| Crystal | Space group | Functional | Result |
|---|---|---|---|
| Ba2Au3Ga | Pmm2 | PET-OMAD-S (machine-learned potential) | Voigt–Reuss–Hill shear modulus 16.44 GPa; Hill-averaged Young's modulus 44.20 GPa; Poisson's ratio from the Hill-averaged bulk and shear moduli 0.344; polycrystalline longitudinal sound velocity 2.698 km/s; polycrystalline shear wave velocity 1.316 km/s; Debye temperature ΘD from the average sound velocity 146.3 K |
| SiSbTe3 | P21/m | rVV10 | Voigt–Reuss–Hill shear modulus 8.85 GPa; Hill-averaged Young's modulus 24.22 GPa; Poisson's ratio from the Hill-averaged bulk and shear moduli 0.369 |
| Rb3LaBr6 | R-3 | SevenNet-0 (machine-learned potential) | Voigt–Reuss–Hill shear modulus 2.55 GPa; Hill-averaged Young's modulus 6.96 GPa; elastic tensor component C11 12.00 GPa; elastic tensor component C12 7.43 GPa; elastic tensor component C13 6.73 GPa; elastic tensor component C33 10.58 GPa |
| Nb3VFe4Sb4 | P-43m | PET-OMat-S (machine-learned potential) | Voigt–Reuss–Hill shear modulus 81.74 GPa; Hill-averaged Young's modulus 209.7 GPa; ω_max(Γ) of the simulation cell 319.4 1/cm; E_mix (ref. NbFeSb and VFeSb, both F-43m) 7.549 meV atom⁻¹; Poisson's ratio from the Hill-averaged bulk and shear moduli 0.283; polycrystalline longitudinal sound velocity 5.706 km/s |